Simulation summary

Q: What does derived from HSE06, and from the study of doping limits (r2SCAN, against HSE06's band edges) give for Zn2PtO4 [#91]?
A: The energy difference between the n-type and p-type doping limits is 1.39 eV.

Q: What does r2SCAN+rVV10 give for ordered HgSe0.8S0.2 [#160]?
A: The mass density is 7.93 g/cm^3, the decomposition energy (negative if stable) is 32 meV atom⁻¹, the cohesive energy is 1.98 eV per atom and the density of states at the Fermi energy is 0.01 per eV per atom.

Q: What does r2SCAN+rVV10 give for Y4PI5 [#12]?
A: The elongation of the Wulff shape is 2.17, the flatness of the minimum-surface-energy crystal shape is 1.32, the Wulff area fraction of the main facet family is 46 %, the ⟨γ⟩_Wulff is 0.33 J/m2, the E_form (5 nm NP) is -1.451 eV per atom and the Wulff shape sphericity Ψ is 0.77.

Q: What does DFT (PBEsol) give for the (10-12) surface of LaNi2Ir3 [P6/mmm] (no spin)?
A: The vacuum work function is 4.09 eV.